Calculated properties

compound; system; functional; remark; result
oxygen interstitial near the heterointerface of an amorphous HfO2 film on amorphous InGaZnO4; 5.5 Å into the amorphous HfO2 from interface 2, bonded to 2 Hf + 1 O at charge +2, bonded to 3 Hf at charge -2; DFT-HSE06; "one site in one model; a metastable level; the defect moves or rebonds away from this site; its depth differs with its charge; this method missed its lab check; includes rebonding"; mass-weighted displacement ΔQ between the charge states (0/-1) 20.3 amu^½ Å
Ge(111) with a full monolayer of H in on-top sites; band of the symmetric C-H stretch of CH3 bonded to N (6 modes per cell) at the reacting site after the step Ge-H* + Hf(NMe2)4 → Ge-Hf(NMe2)3* + HNMe2, 1.2 nm² cell; DFT-PBEsol; "not checked against measurements; the product may have lower forms"; infrared intensity (per cell, field normal to the surface) 58 km/mol